Compound & Symmetry & Method & n-type Fermi-level pinning position below the conduction band edge [eV] & p-type Fermi-level pinning energy above the valence-band maximum [eV] \\
\hline
monoclinic Sr$_4$Zr$_4$O$_{11}$ & Pm & the study of doping limits (r²SCAN, against HSE06's band edges) & 0.09 & 0.20 \\